formula; symmetry; experiment; functional; result
TeS4O14; P2_1/c, no. 14; -; r2SCAN+rVV10; "density 3.20 g/cm³; energy above competing phases -13 meV/atom; cohesive energy 4.09 eV/atom"
WRe3; P6_3/mmc, no. 194; -; r2SCAN; "density 20.49 g/cm³; cohesive energy 7.49 eV/atom; states at Fermi level 1.016 per eV per atom"
LiGeTe2; P-1; LiGeTe2 (triclinic): density = 4.9 g/cm³ (X-ray density); r2SCAN; "density 4.74 g/cm³; energy above competing phases -14 meV/atom; cohesive energy 3.00 eV/atom"
Ag2Ni3Mn3FePd(AsO4)2(PO4)4; C2; -; r2SCAN; "density 4.95 g/cm³; energy above competing phases 65 meV/atom; cohesive energy 4.86 eV/atom"